According to HSE06, the (11-20) facet of GaAl3N3As in #156 (4.9 Å thick) (remark: doubtful: it includes the strain energy of another functional's geometry) has an E_surf of 1.0 J/m^2. According to PBEsol, the neutral Ti vacancy (site 2 of 2) in Ti5TaIr2 in #115 (32-atom simulation cell, with respect to the elemental phases) has a formation energy of 2.7 eV. At the HSE06 level, a neutral Zn-on-Mg antisite defect in SrMgPt2Zn in #119 (25-atom simulation cell, with respect to the elemental phases) (remark: doubtful: it includes the strain energy of another functional's geometry) shows a formation energy of 0.3 eV. According to PBEsol, a neutral Cu interstitial in SrMgCu10 in Pmmm (24-atom cell) has a density of states within about 0.4 eV of the Fermi energy of 0.336 states/eV per atom.